Computed values

Mg2Co2Ga3 in C2/m by r2SCAN → mean distance from the Co site to its 10 nearest neighbours 2.579 Å
Co5AuAgIn5 in Cm by PBEsol → mean distance from the Co site to its 10 nearest neighbours 2.628 Å
TiPtCo2Si4 in Pm by r2SCAN → mean distance from the Co site to its 10 nearest neighbours 2.533 Å